Simulation summary

the gas-phase dissociative ionization e⁻ + Pt(CO)3(SMe2) → Pt(CO)2(SMe2) + CO⁺ + 2 e⁻ / ωB97M-V//ωB97X-D3(BJ) (remark: not checked against measurements) / Eth (thermochemical, 0 K): 14.85 eV
the gas-phase dissociative ionization e⁻ + SeMe(NHtBu) → Se(NHtBu) + CH3⁺ + 2 e⁻ / ωB97M-V//ωB97X-D3(BJ) (remark: not checked against measurements) / Eth (thermochemical, 0 K): 12.00 eV
gas-phase dissociative electron attachment e⁻ + TeCl(NEt2) → TeCl + NEt2⁻ / r2SCAN-D4//ωB97X-D3(BJ) (remark: not checked against measurements) / Eth (thermochemical, 0 K): 1.17 eV
gas-phase dissociative ionization e⁻ + Y(allyl)3 → Y(allyl)2 + allyl⁺ + 2 e⁻ / B2GP-PLYP-D3(BJ)//ωB97X-D3(BJ) (remark: not checked against measurements) / Eth (thermochemical, 0 K): 11.23 eV